Simulation summary

Ge1 Mg2 O6 Si1 (space group Cc), -2.4% uniaxial strain along [001] | PBE0@PBE | theoretical band gap 6.19 eV
TiPtNi2Si4 (space group Pm) | DFT (PBEsol) | formation energy -0.55 eV per atom
intermetallic Co2Zn2AlSn (space group Amm2) | r2SCAN-L | density of states within about 0.2 eV of the Fermi level 0.512 states/eV per atom
C10H12N4O5Se (space group P1) | TASK (remark: doubtful) | mean electron effective mass 7.24 electron masses